4H-silicon carbide (P63mc, hexagonal), (F_{i}–O_{i}) defect complex, 4H polytype, charge 0, spin 1/2, about Cs symmetry, nucleus: C with 1 O at 1.40 Å and 3 Si at 1.84 to 2.22 Å, with the most spin; DD-PBE0 on HSE06 geometries (remark: this charge is never the stable one); carbon-13 contact hyperfine coupling 101 MHz; dipolar ¹³C hyperfine coupling constant T (A∥ = a_iso + 2T) 63.7 MHz; ∫(ρ↑ − ρ↓) dV over the atom's Voronoi cell 0.602 electrons